First-principles data

Crystal & Space group & Theory & Result & experiment \\
\hline
HfMo$_2$O$_8$ & P-3m1 & HSE06 hybrid DFT & computed band-gap energy 4.80 eV & - \\
TiNb$_2$ & P-3m1 & isotropic Eliashberg theory in PBEsol & superconducting critical temperature T$_c$ from the isotropic Eliashberg equations 15.0 K & TiNb2 (Im-3m): superconducting temperature = 9.3 K \\